Simulation summary

| compound | space group | method | shortest U–Te distance [Å] | shortest K–Te distance [Å] | shortest Rb–Te distance [Å] |
|---|---|---|---|---|---|
| monoclinic ordered Rb1.5K0.5UTe3 | No. 12 | r2SCAN+rVV10 | 2.92 | 3.42 | 3.51 |